Computed values

r2SCAN+D4 predicts that Lu2Se3 (space group C2/m, no. 12) has a formation energy of -2.05 eV per atom.

DFT (r2SCAN) predicts that Au2Al3Sn (space group R-3m, no. 166) has a net magnetic moment of 0.00 μB per atom.